First-principles data

compound & space group & system & theory & remark & formation energy [eV per atom] \\
\hline
N4Sn3 & No. 62 & - & HSE06 & - & 0.4 \\
Ba2O6SnTa & No. 123 & - & SevenNet-l3i5 (machine-learned potential) & - & -2.5 \\
MnPd8 & No. 139 & magnetic ordering: ferromagnetic & r²SCAN & doubtful & -0.2 \\
In2MgS2Se2 & No. 5 & - & MACE-MPA-0+D3(BJ) (machine-learned potential) & - & -0.8 \\
IrPd7 & No. 225 & - & HSE06 & - & 0.0 \\
Co2Ge3Nb3W & No. 38 & - & PBEsol & - & -0.4 \\
CuPSiTi & No. 129 & - & HSE06 & doubtful: it includes the strain energy of another functional's geometry & -0.6 \\
F5PbSb & No. 9 & - & rev-vdW-DF2 & - & -2.4 \\
Pb3Se4Zn & No. 166 & - & optB88-vdW & doubtful: it includes the strain energy of another functional's geometry & -0.6 \\
Cd7HgSeTe7 & No. 25 & - & PBEsol & - & -0.4 \\
NiSSi & No. 29 & - & LDA & doubtful: it includes the strain energy of another functional's geometry & -0.6 \\
AgIn2NaSe4 & No. 121 & - & PET-OMat-S (machine-learned potential) & - & -0.6 \\
GeLi2Se4Zn & No. 121 & - & HSE06 & - & -0.9 \\
CoF6In & No. 148 & - & RPA@r2SCAN & - & -2.3 \\
Ag2AlBSe4 & No. 82 & - & r2SCAN-L & - & -0.4 \\
InNi3Sc4 & No. 166 & - & HSE06 & - & -0.5 \\
Co2Ni2Pd3 & No. 160 & - & PBEsol & - & 0.1 \\
AgBaCoH6 & No. 216 & - & RPA@r2SCAN & - & -0.1 \\
GeSe6Sn2 & No. 148 & - & r²SCAN & doubtful: it includes the strain energy of another functional's geometry & -0.3 \\
CaO6SrZr2 & No. 123 & - & WC & doubtful: it includes the strain energy of another functional's geometry & -3.3 \\
Co4Fe2Ni3Pt & No. 99 & - & r²SCAN & - & -0.1 \\
AlRu2Y3 & No. 123 & - & HSE06 & - & -0.5 \\
PbPt2Si2 & No. 194 & - & LDA & doubtful: it includes the strain energy of another functional's geometry & -0.5 \\
BaSrBiSbO6 & F-43m & - & vdW-DF-cx & - & -2.1 \\
Ir4SiZn3 & No. 139 & - & PBEsol & - & -0.3 \\
Mg5Zn3 & No. 65 & - & HSE06 & doubtful: it includes the strain energy of another functional's geometry & 0.0 \\
PtTi7 & No. 225 & - & LAK & doubtful: it includes the strain energy of another functional's geometry & -0.1 \\
BiIn2NiPd & No. 156 & - & HSE06 & doubtful: it includes the strain energy of another functional's geometry & -0.3 \\
Ba2GeSe4 & No. 11 & - & HSE06 & - & -1.5 \\
AlGa2In2Sb5 & No. 5 & - & PET-OMat-S+D3(BJ) (machine-learned potential) & - & 0.0 \\
HfTiN2H2 & P4mm & - & LDA & - & -1.0 \\
O10P2Pb2U & No. 12 & - & HSE06 & doubtful: it relaxed to a cell whose proportions differ from the given one's by over 8% & -2.4 \\